Computed values

Within HSE06 (relaxed in HSE06), amorphous InGaZnO$_4$ with an O vacancy (model 5 (168 atoms/cell), Fermi level at E$_C$, reservoir ½O$_2$) (remark: a learned potential made the glass; not checked against measurements; corrected for the glass's own relaxation) is found to have an E$_f$ + E$_m$ (lowest formation energy, long-range migration barrier), q = +2 of 3.65 eV.